amorphous SiO2 with 4.1 OH per nm², bis(cyclopentadienyl)ruthenium adsorbed on a full inhibitor layer of bis(dimethylamino)dimethylsilane (bound by SiMe2(NMe2)2 + H* → SiC4H12N* + C2H7N; 2.1 per nm²), 1.45 nm² cell
functional: r2SCAN+rVV10
remark: not checked against measurements; one patch of a glass that a learned potential made; the slab has a lower form
molecular adsorption energy, E(surface + molecule) − E(surface) − E(molecule): -0.72 eV

a-In–Ga–Zn–O with cation ratio In:Ga:Zn = 1:1:2, O atom (bonded to 2 In and 1 Ga at 1.84 to 2.22 Å), defect-free, melt-quenched sample 4
functional: r2SCAN
remark: such values missed their lab check; a learned potential made the glass
oxygen-17 quadrupolar coupling C_Q: 4.12 MHz
EFG asymmetry parameter η: 0.33

CuAl2 (space group I4/mcm), Ti-C pair (Ti on Al's site and interstitial C), θ phase structure, 96-site supercell, 4.03 Å apart, sharing no host neighbours, C beside 4 Al
functional: PBEsol on rescaled r2SCAN geometries
remark: not checked against measurements; the interaction reaches far, so further shells and periodic images may matter
binding energy Eb (positive values indicate an attractive interaction): -0.231 eV

a-In–Ga–Zn–O with cation ratio In:Ga:Zn = 4:2:3, O atom (bonded to 3 In and 1 Zn; 2.89 Å from the defect) at an O vacancy holding one H (charge +1; as H on metal; the missing O was bonded to 1 In, 1 Ga and 1 Zn; nearest metals Ga at 1.8 Å, In at 2.1 Å, Zn at 2.4 Å, In at 3.2 Å and Zn at 3.3 Å)
functional: r2SCAN
remark: such values missed their lab check; a learned potential made the glass
oxygen-17 quadrupolar coupling C_Q: -1.33 MHz
EFG asymmetry parameter η: 0.83

bare Cu(111), ordered monolayer of the carboxylic acid C13H23F3O2 (R-COOH → RCOO* + ½ H2, R = 12,12,12-trifluorododecyl), 4.55 molecules per nm², 1 per cell
functional: optB88-vdW on rev-vdW-DF2 geometries
remark: this kind of calculation missed its lab check; such changes were mostly too negative; noisy by about 0.05 eV
change in work function after coating (Δφ): 0.36 eV

gaseous Ta(SH)5, name: pentakis(sulfanyl)tantalum
functional: ωB97X-D3(BJ)
ZPE: 1.309 eV

an extra C atom in amorphous Ti42Si8N50, in one cell, at the most stable site, with nearby atoms Si 1.88, Ti 2.09, Ti 2.18, Ti 2.23, Ti 2.30, Ti 2.30 Å away
functional: r2SCAN
remark: a learned potential made the glass
carbon vibrational wavenumber in the fixed host (lowest of three modes): 439 cm-1
vibrational wavenumber of C in the frozen host (intermediate of three modes): 581 cm-1
ν_max of the three C modes (host fixed): 695 cm-1

polar orthorhombic (Pca21) Hf0.5Zr0.5O2 with Be on 6.25% of the cation sites and compensating vacancies on 3.12% of the O sites, stress-free, one quasi-random Hf15Zr15Be2O62 cell, uniform polarization reversal with oxygen crossing the cation planes, through Pbcm
functional: LDA
remark: not checked against measurements
polarization reversal barrier: 181.9 meV per formula unit
end-point energy difference of the switching path (final minus initial) at fixed dopant arrangement: 51.3 meV per formula unit
spontaneous polarisation along c, taken as half the switched charge: 68.7 μC/cm2

initially bare Si0.5Ge0.5(100), with buckled dimers (p(2×2)), after adsorbing 4.9 HF per nm², reaction HF(g) → HF(surface, split or whole), A = 1.23 nm² per surface cell
functional: (RPA+rSE)@PBEsol//r2SCAN+rVV10
remark: r2SCAN+rVV10 missed its lab check on metals; a rebuilt layer, which a real surface needn't reach; one random arrangement of the alloy
coverage-averaged reaction energy, 0 → this coverage: -2.43 eV

low-density a-InGaZnO4 model with ρ = 4.75 g·cm⁻³, Ga atom (bonded to 4 O at 1.78 to 1.92 Å), defect-free, melt-quenched sample 5
functional: r2SCAN
remark: such values missed their lab check; a learned potential made the glass
⁷¹Ga quadrupole coupling C_Q (eQV_zz/h): -21.5 MHz
EFG asymmetry parameter η: 0.46

reaction BClI(g) + e⁻ → BI⁺(g) + Cl⁻(g) + e⁻
functional: CCSD(T)//ωB97X-D3(BJ)
remark: not checked against measurements
Eth (thermochemical, 0 K): 9.28 eV

wurtzite beryllia (space group P63mc), substitutional P on the O site, q = -1
functional: HSE06
distance between P and its 3 nearest Be neighbours: 1.89 Å
radial force constant kr between P and each of its 3 nearest Be neighbours: 16.4 eV/Å²
distance between P and its 4th closest Be neighbour: 1.92 Å
spring constant along the line from phosphorus to the 4th closest beryllium atom: 13.8 eV/Å²